First-principles data

1. 3C-silicon carbide (F4̄3m), C-C pair (C_Si–C_Si), in its lowest form at each charge: DFT-r2SCAN (remark: the pair may not be bound; not checked against measurements) defect relaxation volume for q = 0 -19.1 Å3, lowest (most negative or least positive) strain derivative of the formation energy among defect orientations, (001) biaxial tension, q = 0 358 meV/%, biaxial strain coefficient of the defect formation energy ((001) plane, tensile positive), highest value over all orientations, charge state 0 382 meV/%, lowest slope of formation energy vs. tensile strain among defect orientations, uniaxial stress along [110], charge 0 190 meV/%, strain sensitivity of the defect formation energy under [110] uniaxial tensile stress, signed maximum over orientations (q = 0) 204 meV/%